We ran r²SCAN+rVV10 on TiMn3RuP4 (P-1) and found that its site magnetic moment (max.) is 2.56 μB, its volume magnetization μ_0M is 0.00 T, its Fermi-level spin polarization magnitude is 0.00 % and its energy advantage of parallel spin alignment over the best alternative arrangement is -41 meV per magnetic atom. We ran r2SCAN on Co2IrSn (P3m1) (remark: the magnetic order is undecided) and found that its site magnetic moment (max.) is 2.12 μB, its volume magnetization μ_0M is 0.75 T, its Fermi-level spin polarization magnitude is 49 % and its energy advantage of parallel spin alignment over the best alternative arrangement is 0.0 meV per magnetic atom. When YIn2N3 (P3m1) is calculated with r2SCAN (remark: the magnetic order is undecided), the site magnetic moment (max.) is 0.23 μB, the volume magnetization μ_0M is 0.00 T, the Fermi-level spin polarization magnitude is 61 % and the energy advantage of parallel spin alignment over the best alternative arrangement is 4 meV per magnetic atom. When VSb2Te4 (R-3m) is calculated with r²SCAN+rVV10 (remark: the magnetic order is undecided), the site magnetic moment (max.) is 2.67 μB, the volume magnetization μ_0M is 0.17 T and the energy advantage of parallel spin alignment over the best alternative arrangement is 0.1 meV per magnetic atom. When Sc2IrO5 (C2/c) is calculated with r2SCAN, the site magnetic moment (max.) is 0.42 μB, the volume magnetization μ_0M is 0.00 T and the energy advantage of parallel spin alignment over the best alternative arrangement is -35 meV per magnetic atom. When HoMnFeGeC (C2/m) is calculated with r2SCAN (remark: 4f moments left out), the site magnetic moment (max.) is 2.49 μB, the volume magnetization μ_0M is 0.00 T, the Fermi-level spin polarization magnitude is 0.00 % and the energy advantage of parallel spin alignment over the best alternative arrangement is -108 meV per magnetic atom. When YV6W (P4/nmm) is calculated with r2SCAN (remark: the magnetic order is undecided), the site magnetic moment (max.) is 1.69 μB, the volume magnetization μ_0M is 0.03 T and the Fermi-level spin polarization magnitude is 0.00 %. When LiCrB2O5(OH) (P-1) is calculated with r²SCAN+U (remark: the magnetic order is undecided), the site magnetic moment (max.) is 1.65 μB, the volume magnetization μ_0M is 0.28 T and the energy advantage of parallel spin alignment over the best alternative arrangement is 1 meV per magnetic atom.